First-principles data

We ran r2SCAN+rVV10//rev-vdW-DF2 on Ru(acac)3* → Ru(CH3C(O)CHC(CH2)O)(acac)2* + H* on Al-modified Ru(10-15) (Al coverage 5.9 nm⁻²) (1.69 nm² cell, acac: acetylacetonate) (remark: the same calculation in rev-vdW-DF2 missed its lab check on clean surfaces' barriers; it binds differently on the clean surface) and found that its ΔETS relative to the clean surface (gas-phase reference for both) is 2.65 eV.